First-principles data

Li₂ThGeSe₄ in P2/m by r2SCAN => average distance from the Ge site to its 6 nearest neighbors 2.862 Å